We ran PBEsol on r2SCAN geometries on Ta at the Si position in RuSi (Pm$\bar{3}$m) (rich limits set by the pure elements or spontaneous vacancies, ignoring other compounds) (remark: not checked against measurements; may not be converged with the cell's size) and found that its solution energy of Ta under Ru-rich conditions, relative to bulk Ta is 0.20 eV and its solution energy of Ta under Si-rich conditions, relative to bulk Ta is 1.12 eV.

We ran PBEsol on rescaled r2SCAN geometries on F trapped at a vacancy of W in WC (P-6m2) (F next to 2 W and 6 C, including the vacancy's formation, F taken from HF with release of H2, removed W referred to the pure element) (remark: not checked against measurements) and found that its energy of solution ΔE$_{sol}$ (ZPE not included) is 8.52 eV and its dissolution energy with r2SCAN zero-point correction is 8.49 eV.